Q: What does finite-field PBEsol give for those unreacted Si-H bonds that were held in place (14 per cell) around the step BH3(g) + H* → BH2* + H2(g) (at a surface Si atom) on H-covered Si(001)-2×1 (2.4 nm² cell) (remark: not checked against measurements; other bonds also changed, which the equation doesn't show; each bond is taken as a local mode)?
A: The ΣI_IR of their stretches (before the step, E ∥ surface normal) is 188 km/mol.

Q: What does finite-field PBEsol give for those unreacted O-H bonds that were held in place (4 per cell) around the step Hf-O-H* + SiMe3(NMe2) → Hf-O-SiMe3* + HNMe2 (earlier: HfCl4 binds at O-H and loses Cl as HCl, then H2O replaces the grafted group's Cl with OH, releasing HCl (three times)) on α-cristobalite SiO2(101) with 4.9 single silanols per nm² (1.6 nm² cell) (remark: not checked against measurements; another conformer than in r2SCAN+rVV10; the product may have lower forms; each bond is taken as a local mode)?
A: The ΣI_IR of their stretches (after the step, E ∥ surface normal) is 292 km/mol.

Q: What does finite-field PBEsol give for those unreacted O-H bonds that were held in place (6 per cell) around the step O-H* + HfCl4 → O-HfCl3* + HCl on hydroxylated MgO(111) surface (13.1 bridging OH/nm²) (cell area 0.9 nm²) (remark: not checked against measurements; each bond is taken as a local mode)?
A: The ΣI_IR of their stretches (before the step, E ∥ surface normal) is 14 km/mol.

Task: estimate the finite-field PBEsol result for those unreacted O-H bonds that were held in place (1 per cell) around the step O-H* + Hf(NEtMe)4 → O-Hf(NEtMe)3* + HNEtMe on Ge(100)-(2×1) with coadsorbed OH and H (one pair per dimer, all OH along one edge of the dimer row) (cell area 1.3 nm²) (remark: not checked against measurements; the product may have lower forms; each bond is taken as a local mode).
Answer: ΣI_IR of their stretches (after the step, E ∥ surface normal) 8 km/mol

Q: What does finite-field PBEsol give for those unreacted O-H bonds that were held in place (3 per cell) around the step O-H* + MoO2Cl2 → O-MoO2Cl* + HCl on a-InGaZnO4 (6.9 OH/nm²) (cell area 1.2 nm²) (remark: not checked against measurements; one small patch, and a learned potential made the glass; each bond is taken as a local mode)?
A: The ΣI_IR of their stretches (before the step, E ∥ surface normal) is 51 km/mol.

Q: What does finite-field PBEsol give for those unreacted O-H bonds that were held in place (19 per cell) around the step O-MoCl4* + H2O → O-MoCl3(OH)* + HCl (earlier: MoCl5 binds at O-H and loses Cl as HCl) on hydroxylated α-Al2O3(0001), with 15.3 bridging OH per nm² (1.4 nm² cell) (remark: not checked against measurements; the product may have lower forms; each bond is taken as a local mode)?
A: The ΣI_IR of their stretches (after the step, E ∥ surface normal) is 316 km/mol.

Task: estimate the finite-field PBEsol result for those unreacted C-H bonds that were held in place (7 per cell) around the step SiH4(g) → SiH3* + H* (at two bonded surface atoms (bare Si and bare C)) on otherwise H-covered 4H-SiC(11-20) (1.1 nm² cell) (remark: not checked against measurements; the product may have lower forms; each bond is taken as a local mode).
Answer: ΣI_IR of their stretches (after the step, E ∥ surface normal) 1 km/mol